crystal	symmetry	method	maximum zone-center phonon frequency without the nonanalytic correction [1/cm]
Bi₁₇As₂	C2/m, no. 12	r²SCAN+rVV10	152